First-principles data

reaction SiHCl3* → SiHCl2* + Cl* on Si-terminated IrSi(011) (axes b < a < c) precovered with 3.8 PF3 per nm², simulation cell of 1.57 nm² in the surface plane by rev-vdW-DF2 (remark: a lower path, on which other bonds change too, may exist) => length of the breaking Cl-Si bond in the transition state 2.36 Å, TS imaginary mode frequency with a frozen slab (absolute value) 263 1/cm, q_ads(TS), net Bader charge -0.23 e, ZPVE correction to the forward barrier height -0.04 eV